First-principles data

MoErB3 (P2_1/m) by PBE → modulus of rigidity (G) 135 GPa, E-modulus 325 GPa
GdCu2In (Fm-3m) by PBE → modulus of rigidity (G) 34.6 GPa, E-modulus 91 GPa
Bi2CdSr (I4/mmm) by r2SCAN → modulus of rigidity (G) 22 GPa, E-modulus 55 GPa
tetragonal scheelite bismuth vanadate by r2SCAN+U → modulus of rigidity (G) 47 GPa, E-modulus 126 GPa
L11 CuPt by r2SCAN → modulus of rigidity (G) 82 GPa, E-modulus 218 GPa
Re2B2P (P6_3/mmc) by PBE → modulus of rigidity (G) 178 GPa, E-modulus 445 GPa
Mo3ZnSe4 (P1) by r2SCAN → modulus of rigidity (G) 35 GPa, E-modulus 91 GPa
BiPd4Sb12 (P2_1) by r2SCAN → modulus of rigidity (G) 25 GPa, E-modulus 62 GPa
Sr4SiI2Br2 (C2/m) by r2SCAN+rVV10 → modulus of rigidity (G) 9.3 GPa, E-modulus 23.7 GPa
PtGd (Pnma) by r2SCAN → modulus of rigidity (G) 33 GPa, E-modulus 89 GPa
ScNiGa (Pnma) by PBE → modulus of rigidity (G) 31.4 GPa, E-modulus 86 GPa
TaGeAs (P4/nmm) by r2SCAN → modulus of rigidity (G) 106 GPa, E-modulus 261 GPa
Ba3SrO4 (Pm-3m) by r2SCAN → modulus of rigidity (G) 41 GPa, E-modulus 105 GPa
In3Ac (P6_3/mmc) by r2SCAN → modulus of rigidity (G) 27.1 GPa, E-modulus 69 GPa
Na3MoO3F3 (R3) by r2SCAN → modulus of rigidity (G) 26 GPa, E-modulus 68 GPa
VMg2B6 (P6/mmm) by r2SCAN → modulus of rigidity (G) 184 GPa, E-modulus 419 GPa
sodium cuprate(III) (NaCuO2) (Cmcm) by r2SCAN+rVV10 → modulus of rigidity (G) 27.6 GPa, E-modulus 71.8 GPa
ScMnSb2O6 (P-1) by r2SCAN+rVV10 → modulus of rigidity (G) 25 GPa, E-modulus 63 GPa
PbNi2Sc2 (P4/mbm) by r2SCAN → modulus of rigidity (G) 40 GPa, E-modulus 107 GPa
Ti4AlN3 MAX phase by r2SCAN → modulus of rigidity (G) 163.6 GPa, E-modulus 391 GPa [experiment: shear modulus 127 GPa (polycrystal, less than 1 vol% TiN), Young's modulus 310 GPa (polycrystal, less than 1 vol% TiN)]
CuAlS2 (Pna21) by r2SCAN → modulus of rigidity (G) 38 GPa, E-modulus 98 GPa
CrScF6 (P2_1/c) by r2SCAN+U → modulus of rigidity (G) 33.5 GPa, E-modulus 65 GPa
L10 IrTa by PBE → modulus of rigidity (G) 112.7 GPa, E-modulus 298 GPa
lead polonide (PbPo) (Fm-3m) by r2SCAN+rVV10 → modulus of rigidity (G) 25 GPa, E-modulus 63 GPa
LaMg3 (Fm-3m) by PBE → modulus of rigidity (G) 26 GPa, E-modulus 63 GPa
Al2SiO5 (P-1) by r2SCAN → modulus of rigidity (G) 115.6 GPa, E-modulus 282 GPa [experiment: Al2SiO5 (sillimanite, Pnma): shear modulus 92.86 GPa (single crystal, isotropic average), Young's modulus 235.9 GPa]
MnKCl4 (P-1) by r2SCAN+U+rVV10 → modulus of rigidity (G) 9 GPa, E-modulus 24 GPa
InRh2Np2 (P4/mbm) by r2SCAN → modulus of rigidity (G) 34 GPa, E-modulus 91 GPa
CoNiSe2 (P-3m1), spin polarization neglected by r2SCAN → modulus of rigidity (G) 36 GPa, E-modulus 100 GPa
Co2LiAsP (P4/mmm) by r2SCAN → modulus of rigidity (G) 47 GPa, E-modulus 123 GPa
MgMnO4H2 (Pm) by r2SCAN → modulus of rigidity (G) 100 GPa, E-modulus 242 GPa
Co2TaB4 (P4_2/mmc) by r2SCAN → modulus of rigidity (G) 211 GPa, E-modulus 518 GPa